Calculated properties

At the r2SCAN on r2SCAN+rVV10 geometries level, a slab model of the orthorhombic Pca21 Hf$_{0.5}$Zr$_{0.5}$O$_{2}$ (001) surface (free-standing, 6 cation layers) (polar axis c, Hf and Zr in alternate planes, with 2 NH3 taken up on each face per 26 Å² cell, faces named by its polarization as cut) (remark: not checked against measurements; the film left that phase as it relaxed, and what it became depends on the search; sensitive to the arrangement of H) shows a difference in vacuum energy level, positively poled face minus negatively poled face of -1.18 eV.